First-principles data

With HSE06 (partly with r2SCAN force constants) + T-matrix and Boltzmann transport, we obtain for F on a lattice site in cubic diamond (C) (charge -1, 2 unpaired electrons, no free-carrier scattering, 1e20 defects/cm³) (remark: the same calculation in r2SCAN missed its lab check on dopants that give free carriers; leaves out scattering by the defect's spin or reorientation; from a small supercell, whose images affect the defect strongly) a reduction of the lattice thermal conductivity at 300 K of 74 % and an added thermal resistivity at 300 K of 1.1 m K/kW.